Calculated properties

Formula; Space group; Theory; Formation energy [eV atom⁻¹]; observed
SnSe2; P21/c, No. 14; r2SCAN+D3(BJ); -0.35; SnSe2 (P-3m1): formation enthalpy = -124.7 kJ/mol, or -0.4308 eV/atom (298 K)
Be4HgTe5; I-4m2; DFT-PBEsol; -0.27; -